## Ru₂Al₃ [I4/mmm, tetragonal], random distribution of Ru on the Al sublattice, defect concentration 10% on the Al sublattice, 6.0 per 100 sites overall, FM starting configuration
PBEsol results
shortest distance from Ru to the nearest Ru: 2.45 Å
shortest distance from Ru to the nearest Al: 2.46 Å
shortest distance from Al to the nearest Al: 2.63 Å